DFT results

## AgTe2Se (space group I4/mmm, no. 139)
r2SCAN+rVV10 results
interband ε2 (3 eV): 2.0
interband ε2 (5 eV): 4.6

## cubic germanium selenide
r2SCAN results
interband ε2 (0.5 eV): 9.1
interband ε2 (0.75 eV): 16
interband ε2 (1 eV): 26
interband ε2 (1.25 eV): 44
interband ε2 (1.5 eV): 54
interband ε2 (2 eV): 72

## Mg5Pd2In5 (space group C2/m)
r2SCAN results
interband ε2 (3 eV): 7.9
interband ε2 (5 eV): 3.0

## BiLa6P2Te3 (space group C2/m, no. 12)
r2SCAN+rVV10 results
interband ε2 (0.5 eV): 47
interband ε2 (0.75 eV): 16
interband ε2 (1 eV): 6.8
interband ε2 (1.25 eV): 3.2
interband ε2 (1.5 eV): 1.8
interband ε2 (2 eV): 3.7

## Ir3RuTi4 (space group Fmmm, no. 69)
r2SCAN results
interband ε2 (0.5 eV): 14
interband ε2 (0.75 eV): 15
interband ε2 (1 eV): 18
interband ε2 (1.25 eV): 22
interband ε2 (1.5 eV): 20
interband ε2 (2 eV): 24

## La3Mg2In (space group P4/mmm)
r2SCAN results
interband ε2 (0.5 eV): 23
interband ε2 (0.75 eV): 29
interband ε2 (1 eV): 40
interband ε2 (1.25 eV): 36
interband ε2 (1.5 eV): 26
interband ε2 (2 eV): 19

## Y6Ge2PSe3 (space group C2/m, no. 12)
r2SCAN results
interband ε2 (3 eV): 7.8
interband ε2 (5 eV): 7.5

## Ir3CaSi2 (space group P6/mmm, no. 191)
r2SCAN results
interband ε2 (3 eV): 7.5
interband ε2 (5 eV): 5.3